DFT results

YAgSe₂ (#19) | r2SCAN (remark: signs depend on the cell's orientation) | piezoelectric constant d14 1.4 pC/N | piezoelectric constant d25 -1.4 pC/N | piezoelectric constant d36 -5.1 pC/N
Bi3W2SbO12 (P1) | r2SCAN (remark: signs depend on the cell's orientation) | piezoelectric constant d31 17.5 pC/N | piezoelectric constant d32 21.8 pC/N | piezoelectric constant d33 -35.3 pC/N | piezoelectric constant d34 26.4 pC/N | piezoelectric constant d35 0.0 pC/N | piezoelectric constant d36 7.9 pC/N
Co₃Sb₄O₆F₆ (#146) | r2SCAN+U and HSE06 (remark: signs depend on the cell's orientation) | piezoelectric constant d11 1.9 pC/N | piezoelectric constant d14 -3.2 pC/N | piezoelectric constant d15 -15.2 pC/N | piezoelectric constant d22 8.3 pC/N | piezoelectric constant d31 -4.6 pC/N | piezoelectric constant d33 8.7 pC/N
iron trichloride (FeCl₃) (#149) | r2SCAN+U+rVV10 and HSE06 (remark: signs depend on the cell's orientation) | piezoelectric constant d14 0.0 pC/N | piezoelectric constant d22 0.0 pC/N
Gd₃MgAlS₇ (#173) | r2SCAN and HSE06 (remark: signs depend on the cell's orientation) | piezoelectric constant d14 0.5 pC/N | piezoelectric constant d15 1.4 pC/N | piezoelectric constant d31 3.2 pC/N | piezoelectric constant d33 -13.6 pC/N
NaNiIO₆ (#149) | r2SCAN (remark: signs depend on the cell's orientation) | piezoelectric constant d14 -0.2 pC/N | piezoelectric constant d22 -1.8 pC/N
TaRhGe (#216) | r2SCAN (remark: signs depend on the cell's orientation) | piezoelectric constant d14 0.3 pC/N
InGaN₂ (#122) | r2SCAN (remark: signs depend on the cell's orientation) | piezoelectric constant d14 4.4 pC/N | piezoelectric constant d36 5.2 pC/N
NaCaSiO₃(OH) (#4) | r2SCAN (remark: signs depend on the cell's orientation) | piezoelectric constant d14 0.9 pC/N | piezoelectric constant d16 -0.1 pC/N | piezoelectric constant d21 0.8 pC/N | piezoelectric constant d22 -0.3 pC/N | piezoelectric constant d23 0.3 pC/N | piezoelectric constant d25 1.1 pC/N
NaBaP (#189) | r2SCAN+rVV10 and r2SCAN (remark: signs depend on the cell's orientation) | piezoelectric constant d11 0.8 pC/N
MnRhSnO₆ (#102) | PBEsol+U (remark: signs depend on the cell's orientation) | piezoelectric constant d15 0.5 pC/N | piezoelectric constant d31 0.2 pC/N | piezoelectric constant d33 -0.2 pC/N
GeSi₃O₈ (#154) | r2SCAN (remark: signs depend on the cell's orientation) | piezoelectric constant d11 3.1 pC/N | piezoelectric constant d14 0.3 pC/N
MnIn₂Se₂S₂ (#5) | r2SCAN+rVV10 and PBEsol+U (remark: signs depend on the cell's orientation) | piezoelectric constant d34 7.2 pC/N | piezoelectric constant d36 3.5 pC/N
MoTeSe (R3m) | r2SCAN+rVV10 and r2SCAN (remark: signs depend on the cell's orientation) | piezoelectric constant d15 4.9 pC/N | piezoelectric constant d22 -5.0 pC/N | piezoelectric constant d31 -0.6 pC/N | piezoelectric constant d33 10.8 pC/N
Bi12CoO20 (I23) | r2SCAN+U and HSE06 (remark: signs depend on the cell's orientation) | piezoelectric constant d14 -52.1 pC/N
CuFeTeO6 (P42nm) | r2SCAN+U and HSE06 (remark: signs depend on the cell's orientation) | piezoelectric constant d15 -2.1 pC/N | piezoelectric constant d31 -0.1 pC/N | piezoelectric constant d33 0.4 pC/N